First-principles data

r2SCAN run on ZrTaAg (space group P4/nmm, #129) finished: interband ε2 (3 eV) = 14, interband ε2 (5 eV) = 10
r2SCAN run on Sr3RhZn2 (space group Pnma) finished: mean Bader charge (Sr) = 1.22 e, mean Bader charge (Rh) = -1.58 e, mean Bader charge (Zn) = -1.05 e
r²SCAN+U run on Tl2SrPu3O12 (space group P-1) finished: net spin moment (with spin-orbit coupling) = 1.87 μB per formula unit
r²SCAN+U+rVV10 run on RbTl2VI6 (space group R3, #146) finished: mean spins with what they induce (V) = 2 μB
r²SCAN+U run on Fe2(OH)3Cl (space group C2/m) finished: density = 3.20 g/cm³
r2SCAN run on CrSbS (space group P213, #198) finished: electrons per atom (filled shells, Cr 3d) = 4.8, band centre from the valence band top (filled shells, Cr 3d) = -1.81 eV, electrons per atom (filled shells, Sb 5s) = 1.7, band centre from the valence band top (filled shells, Sb 5s) = -8.66 eV, electrons per atom (filled shells, Sb 5p) = 3.3, band centre from the valence band top (filled shells, Sb 5p) = -2.37 eV
r2SCAN run on CsPaV2O8 (space group P-3m1) finished: electrons per atom (filled shells, V 3d) = 2.9, band centre from the valence band top (filled shells, V 3d) = -2.60 eV, electrons per atom (filled shells, O 2p) = 4.7, band centre from the valence band top (filled shells, O 2p) = -1.67 eV
r2SCAN run on AcFeN3 (space group C2/m) finished: field gradient Vzz (Fe) = -8.69 ×10²¹ V/m², field gradient's asymmetry (Fe) = 0.85, field gradient Vzz (Ac) = 22.4 ×10²¹ V/m², field gradient's asymmetry (Ac) = 0.73
r²SCAN+rVV10 run on YCuGeTe3 (space group Pnma, #62) finished: nearest neighbours (Cu–Te) = 2.56 Å, nearest neighbours (Cu–Ge) = 2.63 Å, nearest neighbours (Y–Te) = 3.09 Å
r2SCAN run on La2InAl (space group Imm2, #44) finished: mean Bader basin volume (La) = 26.6 Å³, mean Bader basin volume (In) = 33.5 Å³, mean Bader basin volume (Al) = 28.0 Å³
r2SCAN run on TiSnO4 (space group I41md) finished: hole mass (in the ab plane) = 1.6 m_e, hole mass (along c) = 2.3 m_e
r²SCAN+rVV10 run on Y6PdSb2 (space group P-62m, #189) finished: log moment slope with log volume = 0.40, hydrostatic bulk modulus = 66.9 GPa